DFT results

Task: estimate the r2SCAN result for orthorhombic Pd8GaTe2 [Immm].
Answer: D(EF) 0.51 per eV per atom

Task: estimate the r2SCAN result for Sc6Cu5In [Cmmm].
Answer: D(EF) 0.60 per eV per atom

Q: What does r2SCAN give for orthorhombic Ba4NiGa3 [Pmm2]?
A: The D(EF) is 0.73 per eV per atom.

Q: What does r2SCAN give for tetragonal Sc4TiAu5 [P4/mmm]?
A: The D(EF) is 0.61 per eV per atom.

Q: What does r2SCAN give for tetragonal Ti2FePd9 [P4/mmm]?
A: The D(EF) is 0.26 per eV per atom.

Q: What does r2SCAN give for orthorhombic RhPd2Pt5 [Fmmm]?
A: The D(EF) is 1.10 per eV per atom.

Q: What does r2SCAN give for orthorhombic HoPd2Si [Pnma]?
A: The D(EF) is 0.33 per eV per atom.

Task: estimate the r2SCAN result for tetragonal LaPtCuAl2 [P4/nmm].
Answer: D(EF) 0.72 per eV per atom

Task: estimate the r2SCAN result for TmNiGa [Pnma].
Answer: D(EF) 0.54 per eV per atom

Task: estimate the r2SCAN result for orthorhombic Au2Zn [Immm].
Answer: D(EF) 0.25 per eV per atom

Task: estimate the r2SCAN result for orthorhombic Fe3Ni13 [Amm2].
Answer: D(EF) 0.93 per eV per atom

Q: What does r2SCAN give for triclinic Ag5Au4Al [P-1]?
A: The D(EF) is 0.26 per eV per atom.